First-principles data

TaMo (P4/nmm) by DFT-PBEsol -> ab-plane ρ × λ 6.780 10⁻¹⁶ Ω m², ρ_0λ along c 7.838 10⁻¹⁶ Ω m²
bcc Ta, +0.5% biaxial strain in the (001) plane by DFT (r2SCAN) -> ab-plane ρ × λ 4.396 10⁻¹⁶ Ω m², ρ_0λ along c 4.251 10⁻¹⁶ Ω m², strain energy E_s 0.516 meV atom⁻¹, mean biaxial stress (tension positive) 1.007 GPa
hcp Mg, at 4 GPa by RPBE -> ab-plane ρ × λ 10.46 10⁻¹⁶ Ω m², ρ_0λ along c 9.223 10⁻¹⁶ Ω m²
B2 YZn (Pm-3m), -1.5% uniaxial strain along [001] by DFT (r2SCAN) -> ab-plane ρ × λ 10.88 10⁻¹⁶ Ω m², ρ_0λ along c 11.28 10⁻¹⁶ Ω m², strain energy E_s 0.973 meV atom⁻¹, uniaxial stress (+ tensile, − compressive) -0.924 GPa
C3HfMoW (P3m1, #156) by DFT-PBEsol -> ab-plane ρ × λ 8.571 10⁻¹⁶ Ω m², ρ_0λ along c 9.523 10⁻¹⁶ Ω m², Poisson's ratio from the Hill-averaged bulk and shear moduli 0.283, polycrystalline longitudinal sound velocity 6.601 km s⁻¹, v_t (polycrystal) 3.630 km s⁻¹, Θ_D (elastic) 545.5 K
Nb2C (P-3m1), at 6 GPa by DFT (r2SCAN) -> ab-plane ρ × λ 25.86 10⁻¹⁶ Ω m², ρ_0λ along c 22.03 10⁻¹⁶ Ω m²
YSi2 (P6/mmm), on the lattice of YGa2 by DFT-PBEsol -> ab-plane ρ × λ 6.873 10⁻¹⁶ Ω m², ρ_0λ along c 13.04 10⁻¹⁶ Ω m²
HfTaN2 (P-6m2) by DFT (r2SCAN) -> ab-plane ρ × λ 19.78 10⁻¹⁶ Ω m², ρ_0λ along c 8.207 10⁻¹⁶ Ω m²
CuIrTiW (P4mm, #99) by DFT (r2SCAN) -> ab-plane ρ × λ 11.12 10⁻¹⁶ Ω m², ρ_0λ along c 20.76 10⁻¹⁶ Ω m²
C2Y (P6/mmm, #191) by r2SCAN+SOC -> ab-plane ρ × λ 5.706 10⁻¹⁶ Ω m², ρ_0λ along c 8.023 10⁻¹⁶ Ω m²
CN2VZr2 (P-3m1, #164) by DFT-PBEsol (remark: doubtful) -> ab-plane ρ × λ 12.27 10⁻¹⁶ Ω m², ρ_0λ along c 18.20 10⁻¹⁶ Ω m², Poisson's ratio from the Hill-averaged bulk and shear moduli 0.237, polycrystalline longitudinal sound velocity 8.510 km s⁻¹, v_t (polycrystal) 4.997 km s⁻¹, Θ_D (elastic) 742.6 K
C2HfTa (P-3m1, #164) by DFT (r2SCAN) -> ab-plane ρ × λ 13.55 10⁻¹⁶ Ω m², ρ_0λ along c 12.06 10⁻¹⁶ Ω m²